InGaAsSb in Cm, (010) facet, 4.3 Å film
functional: HSE
ionization energy: 5.4 eV

BiTaO4 in Pnc2, Ga-for-Bi substitution, 1 in 4
functional: GGA-PBEsol
calculated largest spacing between adjacent energy levels near the Fermi level: 2.929 eV
calculated highest occupied to lowest unoccupied eigenvalue gap: 2.929 eV
lab value: undoped BiTaO4 (phase not stated): band gap 2.6 eV

CuGeAsS in R3m
functional: optB86b-vdW
DOS within ~0.2 eV of EF: 0.076 states/eV per atom

CuGe2As3 in Cm, Se-for-As substitution (next to 2 Cu and 2 Ge), 1 in 15
functional: vdW-DF3-opt1
DOS within ~0.4 eV of EF: 0.196 states/eV per atom

Ga4BNP4 in Cm
functional: r²SCAN
average electron effective mass: 0.39 m0

Ca3CdO2S2 in Pmm2
functional: MVS
average electron effective mass: 0.34 m0

BaGe3 in I4/mmm
functional: MS-PBEl
remark: doubtful: it includes the strain energy of another functional's geometry
enthalpy of formation: -0.3 eV per atom

CsCl2 in I4/mmm, (110) facet, 10.0 Å film
functional: HSE
mean nearest-neighbor separation: 2.779 angstrom
film thickness measured between the outermost atomic centers: 6.838 angstrom
shortest interatomic distance: 2.063 angstrom